First-principles data

Compound; Space group; Functional; Result
tetragonal CaCu₂BS₄; No. 121; r²SCAN; "imaginary dielectric function ε2 (interband only) at 0.5 eV 25; imaginary dielectric function ε2 (interband only) at 0.75 eV 12; imaginary dielectric function ε2 (interband only) at 1 eV 2.4; imaginary dielectric function ε2 (interband only) at 1.25 eV 2.6; imaginary dielectric function ε2 (interband only) at 1.5 eV 2.4; imaginary dielectric function ε2 (interband only) at 2 eV 1.5"
tetragonal TiNbRhAu; No. 99; r²SCAN; "imaginary dielectric function ε2 (interband only) at 0.5 eV 90; imaginary dielectric function ε2 (interband only) at 0.75 eV 61; imaginary dielectric function ε2 (interband only) at 1 eV 44; imaginary dielectric function ε2 (interband only) at 1.25 eV 34; imaginary dielectric function ε2 (interband only) at 1.5 eV 29; imaginary dielectric function ε2 (interband only) at 2 eV 22"
Ba2Cu3AuSb4; P-4m2; r²SCAN; "imaginary dielectric function ε2 (interband only) at 3 eV 13; imaginary dielectric function ε2 (interband only) at 5 eV 7.4"
orthorhombic Ir₆ZnGa₅; No. 71; r²SCAN; "imaginary dielectric function ε2 (interband only) at 0.5 eV 12; imaginary dielectric function ε2 (interband only) at 0.75 eV 16; imaginary dielectric function ε2 (interband only) at 1 eV 23; imaginary dielectric function ε2 (interband only) at 1.25 eV 23; imaginary dielectric function ε2 (interband only) at 1.5 eV 20; imaginary dielectric function ε2 (interband only) at 2 eV 17"